Simulation summary

Compound, Symmetry, Case, Theory, Remark, Result, lab value
Au4AgSr, "Cmmm, orthorhombic", -, PBE, -, ΔEf -0.44 eV/atom, -
B1 ZrN, -, -, PBE, -, a-axis lattice constant 4.584 angstrom, a = 4.574 Å (cubic)
TaVC2, R-3m, "(11-20) surface, 4.6 Å film", PBE, -, workfunction 4.16 eV, -
Cu2GeTe3, "Imm2, orthorhombic", "(100)-oriented surface, film 6.4 angstroms in thickness", SevenNet-0 (machine-learned potential), -, surface energy σ 0.20 J/m^2, -
ordered AlTe0.5Se0.5, "R3m, rhombohedral", "ultrathin sheet, 3 ML", HSE03, -, computed minimum vertical band gap 2.144 eV, -
ordered AlP0.75As0.25, "R3m, rhombohedral", "(11-20)-oriented surface, film 7.9 angstroms in thickness", PBE, -, E_vac − E_CBM 4.31 eV, -
GeTe, -, "(11-20) thin film, t ≈ 13 Å, outermost Ge atoms replaced with Pb", RPBE, -, ionisation energy 4.04 eV, -
FeAgC2O6, "R-3, rhombohedral", -, PBE, not the ground state, computed widest DOS gap near the Fermi level EF 0.359 eV; computed energy separation between the highest filled and lowest empty states 0.359 eV, -
HfO2, P42/nmc, "(100) surface, 3.5 Å film", LDA, -, E_vac − E_CBM 2.58 eV, HfO2 (phase not stated): electron affinity = 2.5 eV
TiSe, "Pnma, orthorhombic", "(100)-oriented surface, film 12.8 angstroms in thickness", PET-OMAD-S (machine-learned potential), -, surface energy σ 1.47 J/m^2, -
TaTiGe2Si2, "F222, orthorhombic", "(110)-oriented surface, film 4.2 angstroms in thickness", vdW-DF, -, density of electronic states g(E) within roughly 0.2 eV on either side of the Fermi level 0.361 states/eV per atom, -
FeB-type TiB, -, "(001)-oriented surface, film 9.1 angstroms in thickness", r2SCAN, doubtful: it includes the strain energy of another functional's geometry, surface energy σ 3.27 J/m^2, -
GaCu6Ti, "P4/mmm, tetragonal", -, rev-vdW-DF2, -, density of electronic states g(E) within roughly 0.4 eV on either side of the Fermi level 0.660 states/eV per atom, -
CuZrSiP, "P4/nmm, tetragonal", "(100)-oriented surface, film 5.3 angstroms in thickness", PBEsol, -, workfunction 4.69 eV, -
H2CdO2, P-3m1, "sheet, 1 layer", r2SCAN+D3(BJ), -, energy of cleavage 0.59 J/m^2, -
Ga4SbAs3, P-43m, -, TPSS, doubtful: it includes the strain energy of another functional's geometry, ΔH_mix relative to GaAs (F-43m) and GaSb (F-43m) 24.01 meV/atom, -
AlGaCu2O4, "P-6m2, hexagonal", -, MACE-MPA-0 (machine-learned potential), -, G_Hill 63.99 GPa; Young's modulus (Voigt–Reuss–Hill average) 168.2 GPa; C11 232.4 GPa; C12 79.18 GPa; C13 86.78 GPa; C33 442.8 GPa, -
TiZrHf2O8, "Pm, monoclinic", -, PBE, -, computed energy band gap 3.08 eV, -
HfSiC2, "P3m1, trigonal", "(11-20)-oriented surface, film 5.0 angstroms in thickness", PBEsol, doubtful: it includes the strain energy of another functional's geometry, surface energy σ 1.92 J/m^2, -
ZnCd2S2Se, "I-4m2, tetragonal", "(100)-oriented surface, film 8.1 angstroms in thickness", PBEsol, -, E_vac − E_CBM 4.20 eV, -
In2Zn, "I4/mcm, tetragonal", -, MACE-MPA-0 (machine-learned potential), -, mean atomic volume 23.0 A^3/atom, -
ordered Sc0.6In0.4N, "C2/m, monoclinic", -, PET-MAD-S 1.6 (machine-learned potential), -, ΔEf -1.30 eV/atom, -
Al8CuCoRu2, "P4/mmm, tetragonal", -, r2SCAN, -, mean atomic volume 16.1 A^3/atom, -
MnS, -, "(001) thin film, ~12 Å thick", RPBE, not the ground state, magnetic moment 2.11 Bohr magnetons per atom, -